DFT results

Ag2Al4Ca3 (C2/m, #12)
functional: DFT-r2SCAN
bare conduction-electron plasma energy E_p: 3.62 eV
smallest principal Drude plasma energy ħω_p: 2.82 eV
lowest plasmon frequency: 11.93 eV
negative of the ratio of the real to the imaginary part of the permittivity at 633 nm: 0.66
total solar absorptance of an opaque surface: 38 %
T_vis of a 10 nm film: 28 %

Zr2CuP (Amm2)
functional: DFT-r2SCAN
elastic constant C11: 263 GPa
elastic constant C12: 121 GPa
elastic constant C13: 87.7 GPa
elastic constant C22: 219 GPa
elastic constant C23: 103 GPa
elastic constant C33: 269 GPa

PS2Zr2 (R-3m, #166)
functional: r²SCAN+rVV10
lightness (L*): 58
CIE a*: 13
CIELAB b*: -6
chroma C*: 14

NiPt14V (P4/mmm, #123)
functional: DFT-r2SCAN
V-3d N(E_F) per eV per V atom: 1.50
Ni-3d N(E_F) per eV per Ni atom: 1.16
Pt-5d N(E_F) per eV per Pt atom: 1.13

InIrLa2 (Cmcm, #63)
functional: DFT-r2SCAN
number of 5s electrons per indium atom in filled states: 1.3
In 5s-band center vs. E_F (occupied states): -5.27 eV
number of 5p electrons per indium atom in filled states: 2.0
In 5p-band center vs. E_F (occupied states): -1.61 eV

YSbF8 (P21/m)
functional: DFT-r2SCAN
pressure coefficient of the band gap dE_g/dP: 13.5 meV/GPa
computed ∂E_g/∂(ln V): -0.60 eV
computed dE_g^dir/d ln V: -0.60 eV
bulk modulus: 44.2 GPa

Fr3VBr6 (R-3c)
functional: r²SCAN+U+rVV10
computed min. direct gap: 1.58 eV
computed E_g^SOC: 1.52 eV

C11H9CdN7O4 (P-1, #2)
functional: r²SCAN+rVV10 shifted to the HSE06 gap
lowest photon energy with direct absorption coefficient α_dir ≥ 1 μm⁻¹: 4.16 eV
computed excess of the optical onset over the energy gap: 0.02 eV
lowest photon energy with direct absorption coefficient α_dir ≥ 10 μm⁻¹: 4.52 eV
direct optical absorption coefficient α at λ = 589 nm: 0.00 per μm
photovoltaic efficiency limit of a 0.5 μm film from direct optical transitions: 0.0 %

Y5Re2O12 (C2/m)
functional: DFT-HSE06
max. abs. magnetic moment per Re atom (within atomic spheres): 0.24 Bohr magnetons

Ca3Si4P6 (P21/m)
functional: DFT-r2SCAN
energy spacing of the two uppermost valence bands: 0.15 eV

CH6N8O5 (P2_1/m, #11)
functional: r²SCAN+rVV10
formation enthalpy: -0.2 eV per atom

Ca2Pd9Zr (P4/mmm, #123)
functional: DFT-r2SCAN
number of 4d electrons per zirconium atom in filled states: 2.7
Zr 4d-band center vs. E_F (occupied states): -3.14 eV
number of 4d electrons per palladium atom in filled states: 9.4
Pd 4d-band center vs. E_F (occupied states): -2.49 eV